{"formula": "B interstitial within a freestanding 1T-PtSe2 monolayer", "xc": "HSE", "remark": "such values missed their lab check", "(0/+) defect level above the top of the valence band [eV]": 0.38, "donor ionization energy (0/+) [eV]": 1.59, "ε(+1/0) − E_vac [eV]": -5.75, "acceptor ionization energy (-/0) [eV]": 1.47, "(-/0) defect level below the bottom of the conduction band [eV]": 0.51, "ε(0/-1) − E_vac [eV]": -4.66}
{"formula": "Ge(111), with one H on each top Ge atom", "case": "ordered monolayer of the alkene C20H40 (Ge-H* + R-CH=CH2 → Ge-CH2CH2R*, R = octadecyl), 3.61 molecules per nm², 1 per cell", "xc": "rev-vdW-DF2", "remark": "this kind of calculation missed its lab check; such changes were mostly too negative", "coating-induced work function change Δφ from the vacuum level shift under flat-band conditions [eV]": -0.70}
{"formula": "pristine aluminum (111) substrate", "case": "Si atom (bonded to 2 H and 2 I, and to Al of the surface) of intact adsorbed SiH2I2, coverage 0.91 × 10¹⁴ cm⁻²", "xc": "r2SCAN ΔSCF on r2SCAN+rVV10 geometries", "remark": "not checked against measurements", "EB(Si 2p3/2) + Φ(adsorbate-free surface) − EB(Si 2p3/2, Si bonded to 2 H and 2 I in SiH2I2 gas) [eV]": -3.99, "Si 2p3/2 initial-state CLS (vs. Si bonded to 2 H and 2 I in gas-phase SiH2I2, adsorbate-free surface work function added) [eV]": -1.53, "final-state (screening) part of the Si 2p3/2 shift (relative to Si bonded to 2 H and 2 I in gaseous SiH2I2, after adding the adsorbate-free surface's work function) [eV]": -2.46}
{"formula": "otherwise clean Si(001)-2×1, with its top layer of Ge", "case": "reaction SiH2Cl* → SiH2* + Cl* (decomposition of an adsorbed fragment; the group's Cl moves to a surface Ge atom that is three or more bonds from its site, and its Si atom bonds to a surface Ge atom that is two bonds from its site) at the two atoms of one dimer (Ge-SiH2Cl and Ge-Cl), 2.36 nm² cell", "xc": "r2SCAN+rVV10", "remark": "this method missed its lab check on barriers; the reference surface relaxed to a lower form", "forward reaction barrier, Ea,fwd [eV]": 0.75, "reverse barrier [eV]": 0.38}
{"formula": "amorphous In-Ga-Zn oxide (In:Ga:Zn = 1:3:2)", "case": "Zn atom (with a share of the trapped electrons; neighbours O at 1.94 and 1.97 Å; nearest metal Ga at 2.49 Å; 1.16 Å from the defect) at an O vacancy with one H 3.6 Å away (charge -1; as H on metal; the missing O was bonded to 1 Ga and 3 Zn; the metals nearest to the vacant site are Zn at 1.2 Å, Ga at 1.6 Å, Zn at 2.4 Å, Ga at 3.0 Å and Ga at 3.5 Å)", "xc": "LAK on r2SCAN geometries", "remark": "such values missed their lab check; a learned potential made the glass; metals trap two of the electrons, and in HSE06 such forms are almost never as stable as charge +1", "⁶⁷Zn C_Q [MHz]": 43.2, "ηQ": 0.41}
{"formula": "aqueous cleavage of the Si-B bond of SiH2(OH)-BH3⁻ (a cluster model of boron-doped silicon) by HF2⁻ with NH4⁺", "case": "extra explicit H2O: 3, etchant: 1 mol/L, preassociated, pathway: direct, no adduct", "xc": "r2SCAN-D4/SMD//B3LYP-D4", "remark": "this method missed its lab check; the change with temperature is unreliable", "base-10 logarithm of the per-bond Eyring rate in s⁻¹ at 80 °C and a pre-associated etchant concentration of 1 mol L⁻¹": 0.3}
{"formula": "alpha-cristobalite SiO2 (101) surface carrying 4.9 × 10¹⁴ single silanols/cm²", "case": "band of the Si-O stretch of OH bonded to Si (mixed with the bend of OH bonded to Si; motion of the slab's own bonds; 5 modes per cell) at the reacting site before the step Zn-O-H* + HfCl4 → Zn-O-HfCl3* + HCl (earlier: ZnMe2 binds at O-H and loses Me as CH4, then H2O replaces the grafted group's Me with OH, releasing CH4), A_cell = 1.6 nm²", "xc": "GGA-PBEsol", "remark": "not checked against measurements; rough, from few k-points", "IIR per cell (in-plane, x + y) [km/mol]": 610}
{"formula": "gas-phase formation of RuO(NH2)2F2 and HF from RuO(NH2)F3 and NH3 by protonolysis", "xc": "ωB97X-D3(BJ)", "r(Ru–N) for the bond formed in the first product [Å]": 1.85, "first-product Mayer bond order for the newly created Ru–N bond": 1.13, "partial atomic charge (Hirshfeld) on Ru in product 1 [e]": 0.87, "length of the newly formed H–F bond in the second product [Å]": 0.93, "Mayer bond order between the newly bonded H and F atoms in the second product": 0.97}